HSE06 on r²SCAN geometries predicts that a Ga atom (bonded to 4 O at 1.83 to 1.86 Å) in amorphous ternary oxide containing gallium and zinc in a mole ratio of 5 to 1 (defect-free, quenched sample 3) (remark: such values missed their lab check; a learned potential made the glass) has a ⁷¹Ga quadrupole coupling constant (C_Q) of 4.1 MHz.
r2SCAN meta-GGA predicts that a Ga atom (bonded to 4 O at 1.82 to 1.86 Å) in amorphous ternary oxide containing indium and gallium in a mole ratio of 1 to 5 (defect-free, quenched sample 4) (remark: such values missed their lab check; a learned potential made the glass) has a ⁷¹Ga quadrupole coupling constant (C_Q) of 27.5 MHz and an EFG asymmetry parameter η of 0.37.